DFT results

crystal; symmetry; method; average interband contribution to Im(ε) in the 800–2500 nm range
Ca3IrN3; Cmcm; r2SCAN meta-GGA; 5.2
Rh4Ir5; Immm; r2SCAN meta-GGA; 64
Y3RhIr2; P4/mmm; r2SCAN meta-GGA; 49
ZrNb5C4; C2/m; r2SCAN meta-GGA; 34
YNi3P2; C2/m; r2SCAN meta-GGA; 34
Ba2PdBi2; C2/m; r2SCAN+rVV10; 14
WIr; P4/mmm; r2SCAN meta-GGA; 20
Hf3Zr3RhBi2; P-62m; r2SCAN meta-GGA; 31
Co2Ga5; P6_3/mmc; r2SCAN meta-GGA; 36
Hf5Si3; I4/mcm; r2SCAN meta-GGA; 34
Ti6Al2N; I4/mmm; r2SCAN meta-GGA; 38
Rh2GeSb; Pmc2_1; r2SCAN meta-GGA; 13
TaV3Mn4; Pmmm; r2SCAN meta-GGA; 28
Pd6Pt5Sn; Cmmm; r2SCAN meta-GGA; 58
LaNbMnGe2; I-4m2; r2SCAN meta-GGA; 27
Y3C2Sb; P6_3/mmc; r2SCAN meta-GGA; 12
Pd8Zn2As; Immm; r2SCAN meta-GGA; 43
Ba2YS3; C2/m; r2SCAN+rVV10; 1.7
NbIr3Ga2; P4/mmm; r2SCAN meta-GGA; 12
TaRuSi; Pnma; r2SCAN meta-GGA; 27
La2ZnBi4; P-4m2; r2SCAN+rVV10; 15
Sr2PdPtN2; Pmmm; r2SCAN meta-GGA; 8.6
Ti2TaSi2; P4/mbm; r2SCAN meta-GGA; 34
MnRhGe; Ima2; r2SCAN meta-GGA; 30